First-principles data

We ran PBE0@PBE on the ordered Ca2Si0.5Ge0.5 (101) surface in P4/mmm (t_film = 12.3 Å) and found that its electron affinity is 1.59 eV.